We ran r2SCAN+D4 on ITe2 in Pbam, #55 and found that its magnetic moment is 0.00 Bohr magnetons per atom.
We ran HSE06+D3 on SSeZr in P3m1, #156 and found that its magnetic moment is 0.00 Bohr magnetons per atom.
When H6HfNi2Sc in Amm2, #38 is calculated with r2SCAN, the magnetic moment is 0.00 Bohr magnetons per atom.
When IrSiV in Pnma, #62 is calculated with r2SCAN, the magnetic moment is 0.00 Bohr magnetons per atom.
We ran PBE on Au2Ba2CdCs in P4/mmm, #123 and found that its magnetic moment is 0.00 Bohr magnetons per atom.
When O11SrTa4 in P6322, #182 is calculated with r2SCAN, the magnetic moment is 0.00 Bohr magnetons per atom.
We ran r2SCAN+rVV10 on Ba2Zn in I4/mmm and found that its magnetic moment is 0.00 Bohr magnetons per atom.
We ran HSE06 on LiSbSe2Zn3 in Imm2, #44 and found that its magnetic moment is 0.00 Bohr magnetons per atom.
When IrLaPtSi2 in I-4m2, #119 is calculated with r2SCAN+rVV10, the magnetic moment is 0.00 Bohr magnetons per atom.
We ran r2SCAN+D4 on AuH2Li3O2 in Pmmn, #59 and found that its magnetic moment is 0.00 Bohr magnetons per atom.
When BrC2N2Rb3 in P-3m1, #164 is calculated with r2SCAN, the magnetic moment is 0.00 Bohr magnetons per atom.
We ran r2SCAN on NbSnTa in Fdd2, #43 and found that its magnetic moment is 0.00 Bohr magnetons per atom.